First-principles data

| formula | case | theory | remark | result |
|---|---|---|---|---|
| isolated slab with 8 metal-atom layers built from bulk ferroelectric Pca21 Hf$_{0.5}$Zr$_{0.5}$O$_2$ in the (101) orientation | polar axis c, Hf and Zr in alternate planes, with 1 × (O replaced by N on the positive face and O replaced by F on the negative face) per 37 Å² cell | one-shot HSE06 on r2SCAN+rVV10 orbitals and geometries | this method missed its lab check; the k-mesh can miss a band edge | ionisation energy (from the bulk band edge, polarization's positive face) 7.56 eV; ionisation energy (from the bulk band edge, polarization's negative face) 8.18 eV |
| amorphous InGaZnO4 of low density (5.24 g/cm³) | Zn atom (neighbours O at 1.90, 1.95, 2.03 and 2.30 Å; H at 1.76 Å; nearest metal Ga at 2.90 Å; 1.76 Å from the defect) at interstitial H (charge 0; as H on metal; nearest metals Zn at 1.8 Å, In at 2.7 Å, In at 3.0 Å, Zn at 3.4 Å and Zn at 3.5 Å) | LAK on r2SCAN geometries | a learned potential made the glass; the isotropic part lacks core polarization; this form is never the stable one in HSE06 | isotropic ⁶⁷Zn hyperfine coupling -42.7 MHz; principal ⁶⁷Zn hyperfine value (smallest in size) -16.7 MHz; principal ⁶⁷Zn hyperfine value (middle in size) -48.6 MHz; principal ⁶⁷Zn hyperfine value (largest in size) -62.8 MHz |
| clean Si(001)-2×1, with one P atom in the nearest like top site that isn't bonded to the site | reaction SiH2Cl2(g) → SiHCl2* + H* (dissociative adsorption) at the two atoms of one dimer (bare Si and bare Si), 2.36 nm² cell | transition-state theory on rev-vdW-DF2//r2SCAN+rVV10 | r2SCAN+rVV10 missed its lab check on barriers | log10 of the rate of crossing the barrier in s⁻¹ (from the gas at 1 Torr, per free site, 400 °C) 1.7; log10 of the rate of crossing the barrier in s⁻¹ (from the gas at 1 Torr, per free site, 600 °C) 1.7; log10 of the rate of crossing the barrier in s⁻¹ (from the gas at 1 Torr, per free site, 800 °C) 1.7; log10 of the rate of crossing the barrier in s⁻¹ (from the gas at 1 Torr, per free site, 1000 °C) 1.7; log10 of the rate constant of crossing the barrier in s⁻¹ (from the adsorbed state, 400 °C) 9.0; log10 of the rate constant of crossing the barrier in s⁻¹ (from the adsorbed state, 600 °C) 9.6 |
| Al(CH$_3$)$_2$ + CH$_3$Cl abstraction channel of the gas-phase Al(CH$_3$)$_2$Cl + CH$_3$ reaction | - | r2SCAN-D4//ωB97X-D3(BJ) | the same calculation in ωB97M-V missed its lab check on activation energies; the saddle lies below the separated products | activation enthalpy at 298 K (from separated reactants, doublet path) 129.0 kJ/mol |